Q: What does DFT (PBEsol) give for the (110) surface plane of AuTiZr2 (P4/mmm) (8.8 Å thick film)?
A: The DOS within ~0.2 eV of EF is 1.218 states/eV per atom.

Q: What does HSE06+D3(BJ) give for V3NbS8 (Imm2) (remark: doubtful: it includes the strain energy of another functional's geometry)?
A: The enthalpy of formation is -1.16 eV per atom.

Q: What does DFT (PBEsol) give for the (100) surface plane of InAgS2 (Pmn21) (6.2 Å thick film)?
A: The VBM depth below vacuum is 5.68 eV.

Q: What does r2SCAN meta-GGA give for rhombohedral Po (remark: doubtful)?
A: The DOS within ~0.2 eV of EF is 0.567 states/eV per atom and the average band velocity magnitude at EF is 16.67 10⁵ m/s.

Task: estimate the BEEF-vdW result for the Cd_Cu defect (next to 8 Au and 4 Zn) in ZnCu3Au4 (C2/m) (sublattice concentration 1/12).
Answer: DOS within ~0.4 eV of EF 0.296 states/eV per atom

Q: What does DFT-LDA give for the (010) surface plane of NbAlSc2O7 (Cm) (13.3 Å thick film)?
A: The calculated Eg (direct) is 3.669 eV.

Task: estimate the r2SCAN+D3(BJ) result for the neutral Va_Zn defect (site 2 of 2) in Zn6VTi (P-6m2) (calculated in a cell of 24 atoms).
Answer: DOS within ~0.4 eV of EF 0.585 states/eV per atom, spin polarisation near the Fermi level 17.42 %, net magnetic moment of the simulation cell (spin only) 5.769 Bohr magnetons and largest atomic spin magnetic moment 2.259 Bohr magnetons

Task: estimate the r2SCAN+D3(BJ) result for the Se_Cl defect (4-fold site) in MgKCl3 (P4/mbm) (sublattice concentration 1/24).
Answer: calculated maximum gap around the Fermi energy 3.419 eV and calculated E_LUMO − E_HOMO 0.877 eV